We ran r²SCAN+U+rVV10 on Cr1 I6 Li1 Rb2 in C2/m and found that its electron density of states mass is 5.7 m_e, its effective density of conduction states at 300 K is 3.4e+20 per cm³, its distance to the next conduction band of its spin is 0.00 eV, its hole mass is 1.1 m_e, its hole density of states mass is 1.3 m_e and its effective density of valence states at 300 K is 3.5e+19 per cm³.